| Formula | Symmetry | Case | Method | Remark | Result |
|---|---|---|---|---|---|
| Mg$_2$Pt(101) surface | I4/mcm | thickness t = 10.5 Å | PBEsol | - | WF 3.87 eV |
| Ag$_2$HgSiSe$_3$Te | Cm | sulfur substituting for selenium (site 2 of 2), 1 of 12 replaced | PET-OMAD-S (machine-learned potential) | - | substitution energy E$_{sub}$ -0.20 eV |
| RhBr$_3$ | C2/m | 2D form, 1 ML | HSE06+D3 | - | E$_{vac}$ − E$_{VBM}$ 7.16 eV |
| Co$_4$AsSb$_3$ | Pmm2 | phosphorus substituting for arsenic, 1 of 4 replaced | PET-OMAD-S (machine-learned potential) | - | substitution energy E$_{sub}$ -0.35 eV |
| Sr$_4$Pt$_2$Pd | R$\bar{3}$m | - | r2SCAN | - | mean atomic volume 28.3 Å³/atom |
| Nb$_2$Te$_3$ | P2$_1$/m | neutral tellurium vacancy (5-fold site), supercell of 30 atoms | r2SCAN | - | average displacement of first-nearest-neighbor atoms away from the defect site 0.203 Å; maximum host-atom displacement 0.306 Å |
| L10 VIr(101) surface | P4/mmm | thickness t = 4.4 Å | r2SCAN | - | γ$_{surf}$ 2.43 J m-2 |
| Nb7ReRh8 | Fmmm | close pair | r2SCAN | - | DOS within ~0.4 eV of E$_F$ 0.745 states/eV per atom |
| Sc$_5$Bi$_3$SbTe | Cm | - | r2SCAN | - | mean atomic volume 26.5 Å³/atom |
| Pd$_6$Ag$_2$Ge | P$\bar{6}$2m | neutral silver vacancy, 27-site supercell, all Δμ = 0 relative to the elemental phases | HSE06 | doubtful: it includes the strain energy of another functional's geometry | formation energy 1.34 eV |
| SrLa4Te5 | I4/mmm | (100) surface, 6.8 Å film | PBEsol | - | WF 2.78 eV |
| YLuSc$_2$InN$_5$ | C2 | - | r2SCAN | - | enthalpy of formation -1.67 eV/atom |
| NbSe$_2$ | P6$_3$/mmc | - | r2SCAN | - | DOS within ~0.4 eV of E$_F$ 0.606 states/eV per atom |
| Ti10Si7 | P-31m | - | PBEsol | - | DOS within ~0.4 eV of E$_F$ 0.722 states/eV per atom |
| MgY$_3$Ag$_4$ | P4/mmm | neutral yttrium vacancy (site 1 of 3), supercell of 32 atoms | HSE06 | - | DOS within ~0.4 eV of E$_F$ 0.605 states/eV per atom |
| Ti$_2$IrRh(001) surface | Cmcm | thickness t = 4.3 Å | PBEsol | - | DOS within ~0.2 eV of E$_F$ 0.960 states/eV per atom |
| TiPo(11$\bar{2}$0) surface | P6$_3$/mmc | thickness t = 7.4 Å | r2SCAN+D3(BJ)+SOC | - | DOS within ~0.4 eV of E$_F$ 0.920 states/eV per atom |
| V$_6$CrGe | Pm$\bar{3}$ | neutral chromium vacancy, supercell of 32 atoms | r2SCAN-L | - | DOS within ~0.4 eV of E$_F$ 1.018 states/eV per atom |
| CdSn$_5$Te$_6$ | C2/m | - | LDA | - | calculated band gap 0.00 eV |
| Zr$_6$GaBi$_2$ | P$\bar{6}$2m | neutral zirconium vacancy (12-fold site), 27-site supercell, all Δμ = 0 relative to the elemental phases | r2SCAN | - | formation energy 2.60 eV |
| La$_4$YSe$_5$(110) surface | I4/mmm | thickness t = 6.0 Å | LDA | doubtful: it includes the strain energy of another functional's geometry | γ$_{surf}$ 0.63 J m-2 |
| TlCdSbBr$_6$ | P312 | - | HLE16 | - | hole effective mass (harmonic mean over directions) 2.204 m0 |
| 2H-MoS2 | P63/mmc | Cu substituting for Mo, 12.5% Cu | LDA | - | calculated electronic gap between occupied and empty levels 0.000 eV |
| Ag4Cu3 | I4mm | (100) surface, 5.6 Å film | HISS | doubtful: the cells may differ in a second way, such as a distortion that only some of them made, so their differences needn't come from the stated change | DOS within ~0.2 eV of E$_F$ 0.245 states/eV per atom |